the CH3C(CH2)CH3 + O → CH3C(CH2)CH2 + OH reaction with all species adsorbed on Mo(111) was studied in harmonic transition-state theory on r2SCAN+rVV10//rev-vdW-DF2 (remark: the same calculation in rev-vdW-DF2 missed its lab check on barriers), where its log10 of the forward rate constant in s⁻¹ at 200 °C, per site at unit coverages equals 5.7, its log10 of the forward rate constant in s⁻¹ at 300 °C, per site at unit coverages equals 6.9, its log10 of the forward rate constant in s⁻¹ at 400 °C, per site at unit coverages equals 7.7 and its log10 of the reverse reaction rate per site in s⁻¹ at unit coverages and 300 °C equals 7.9.
Within harmonic transition-state theory on rev-vdW-DF2, the elementary step cyclo[CH(SiH2)CHCHCHCH]* → c-C5H5* + SiH2* on the silicon-terminated tetragonal MoSi2(112) surface (remark: this method missed its lab check on barriers; the surface itself rearranges; no saddle, as the path falls straight to the products) is found to have a decadic logarithm of the forward rate coefficient in s⁻¹ at 200 °C of 4.4, a decadic logarithm of the forward rate coefficient in s⁻¹ at 300 °C of 6.3, a decadic logarithm of the forward rate coefficient in s⁻¹ at 400 °C of 7.7 and a log10 of the reverse reaction rate per site in s⁻¹ at unit coverages and 300 °C of 7.9.
the reaction Ru(acac)2(CO)2* + H* → Ru(acac)(CO)2* + Hacac* on Ru(10-15) (Hacac: acetylacetone (enol), acac: acetylacetonate) was studied in harmonic transition-state theory on rev-vdW-DF2 (remark: this method missed its lab check on barriers; a lower path, on which other bonds change too, may exist; only an estimate, as no saddle converged), where its log10 of the forward rate constant in s⁻¹ at 200 °C, per site at unit coverages equals 9.7, its log10 of the forward rate constant in s⁻¹ at 300 °C, per site at unit coverages equals 10.6, its log10 of the forward rate constant in s⁻¹ at 400 °C, per site at unit coverages equals 11.1 and its log10 of the reverse reaction rate per site in s⁻¹ at unit coverages and 300 °C equals -9.4.
the reaction Ti(Cp)* + H* → Ti* + CpH* on Si-terminated C54-TiSi2(111) was studied in harmonic transition-state theory on rev-vdW-DF2 (remark: this method missed its lab check on barriers; only an estimate, as no saddle converged), where its log10 of the forward rate constant in s⁻¹ at 200 °C, per site at unit coverages equals -14.6, its log10 of the forward rate constant in s⁻¹ at 300 °C, per site at unit coverages equals -9.6, its log10 of the forward rate constant in s⁻¹ at 400 °C, per site at unit coverages equals -6.2 and its log10 of the reverse reaction rate per site in s⁻¹ at unit coverages and 300 °C equals 10.7.